First-principles data

formula; symmetry; system; theory; remark; result
Ba₅Al₆; #187; K substitutional on Ba (5-fold site), 1 out of 15; DFT-PBEsol; -; density of states within about 0.4 eV of the Fermi energy 0.685 states/eV per atom
Mn₂Co₃Ga; #164; Al substitutional on Ga, 1 out of 6; DFT-r2SCAN; -; "density of states within about 0.4 eV of the Fermi energy 0.791 states/eV per atom; spin polarisation of the electronic states near the Fermi level 26.75 %; total magnetization of the cell 50 Bohr magnetons; maximum local spin moment 3.079 Bohr magnetons"
HfGe₂BiO₈; #119; -; HSEsol; -; density of states within about 0.4 eV of the Fermi energy 0.125 states/eV per atom
ScCoPdAl; F-43m; -; r2SCAN-L; -; "density of states within about 0.4 eV of the Fermi energy 0.370 states/eV per atom; spin polarisation of the electronic states near the Fermi level 39.20 %; maximum local spin moment 1.176 Bohr magnetons"
Zr₃Ti₃Ge₂P; #189; neutral Ti vacancy, calculated in a cell of 27 atoms; DFT-r2SCAN; -; density of states within about 0.4 eV of the Fermi energy 0.668 states/eV per atom
Ti₂RhSi₂; #127; -; DFT-PBEsol; -; density of states within about 0.4 eV of the Fermi energy 0.570 states/eV per atom
TaMo2; I4/mmm; neutral Ta vacancy, 27-atom cell; DFT-r2SCAN; -; density of states within about 0.4 eV of the Fermi energy 0.634 states/eV per atom
Y₅CS₅; #2; -; DFT-PBEsol; -; density of states within about 0.4 eV of the Fermi energy 0.194 states/eV per atom
Hf₃AuN; #221; neutral Au on the Hf site, calculated in a cell of 40 atoms; DFT-HSE06; -; density of states within about 0.4 eV of the Fermi energy 0.368 states/eV per atom
Ag₃Cu₄; #146; Fe substitutional on Cu (site 1 of 2), 1 out of 16; DFT-r2SCAN; -; "density of states within about 0.4 eV of the Fermi energy 0.318 states/eV per atom; spin polarisation of the electronic states near the Fermi level -13.33 %; total magnetization of the cell 3.156 Bohr magnetons; maximum local spin moment 3.180 Bohr magnetons"
Sn₅TeSe₅; #2; As substitutional on Se (site 1 of 3), 1 out of 15; DFT-PBEsol; doubtful: this method may have relaxed the cell to another structure than the given one; density of states within about 0.4 eV of the Fermi energy 0.420 states/eV per atom
Zn₂SiGeAs₄; #40; -; MGGAC; -; density of states within about 0.4 eV of the Fermi energy 0.051 states/eV per atom
HfZr₅MnZn₅; #44; -; DFT-r2SCAN; -; "density of states within about 0.4 eV of the Fermi energy 0.509 states/eV per atom; E_mix (ref. Zr₆MnZn₅ and Hf₆MnZn₅, both Immm) -1.899 meV per atom"
Ca₂Cu₄AlGe₃; #21; Co substitutional on Cu (site 2 of 3), 1 out of 12; r2SCAN+rVV10; -; "density of states within about 0.4 eV of the Fermi energy 0.390 states/eV per atom; spin polarisation of the electronic states near the Fermi level -2.57 %; total magnetization of the cell 1.461 Bohr magnetons; maximum local spin moment 1.402 Bohr magnetons"
NbRh₃; #221; -; DFT-PBEsol; -; density of states within about 0.4 eV of the Fermi energy 0.610 states/eV per atom
Mo₃Al₂C; #213; -; r2SCAN+rVV10; -; density of states within about 0.4 eV of the Fermi energy 0.622 states/eV per atom
Ta2Nb3CN4; P-6m2; -; DFT-HSE06; -; density of states within about 0.4 eV of the Fermi energy 0.239 states/eV per atom
HfTiS₂Se₂; #6; neutral S vacancy (next to 1 Hf and 2 Ti), calculated in a cell of 24 atoms; r2SCAN+D3(BJ); -; density of states within about 0.4 eV of the Fermi energy 0.406 states/eV per atom
Zr3SSe4Te; P3m1; neutral Se-on-Te antisite, 36-atom cell; rev-vdW-DF2; -; density of states within about 0.4 eV of the Fermi energy 0.162 states/eV per atom
Hf4NbN4; I4/m; -; r2SCAN+SOC; -; density of states within about 0.4 eV of the Fermi energy 0.307 states/eV per atom
WC-type NbN; P-6m2; Sb substituting for Nb, 1 in 18; r2SCAN+SOC; -; density of states within about 0.4 eV of the Fermi energy 0.082 states/eV per atom
SrBiAs; #63; -; DFT (LDA); doubtful; density of states within about 0.4 eV of the Fermi energy 0.369 states/eV per atom
Sc₄CuC₂Sb; #187; Sn substitutional on Sb, 1 out of 4; DFT-HSE06; doubtful: the cells may differ in a second way, such as a distortion that only some of them made, so their differences needn't come from the stated change; density of states within about 0.4 eV of the Fermi energy 0.411 states/eV per atom
Ti₆PdBi; #200; -; HISS; -; density of states within about 0.4 eV of the Fermi energy 0.713 states/eV per atom